Computed values

## the transition state of the gas-phase addition RuOF4 + HI → Ru(OH)F4I, singlet path
ωB97X-D3(BJ) results
remark: spin-contaminated
magnitude of ν_imag: 1509 cm-1
Hirshfeld charge of the first reactant fragment: -0.20 e
magnitude of the net spin population on the first reactant's atoms: 0.00

## transition state for the gas-phase ligand-exchange reaction PtF6 + TiCl4 → PtClF5 + TiCl3F, on the triplet surface
ωB97X-D3(BJ) results
magnitude of ν_imag: 120 cm-1
F–Ti distance for the extra bond between the two reactants: 2.41 angstrom
order of the additional fluorine-titanium bond between the two reacting species from Mayer analysis: 0.19
Hirshfeld charge of the first reactant fragment: -0.16 e
net spin population on the first reactant fragment: 1.00